Simulation summary

## Cs₂Sc₁₅In₁₅Te₃₂ (R-3m)
r2SCAN+rVV10 results
calculated density: 5.66 g/cm³
energy above the convex hull of competing phases: 76 meV/atom
cohesive energy per atom: 3.86 eV/atom
electronic density of states at the Fermi level N(EF): 0.11 per eV per atom

## BaGdB₄C₄ (P4/mbm)
r2SCAN results
calculated density: 5.41 g/cm³
energy above the convex hull of competing phases: -25 meV/atom
cohesive energy per atom: 6.58 eV/atom
electronic density of states at the Fermi level N(EF): 0.11 per eV per atom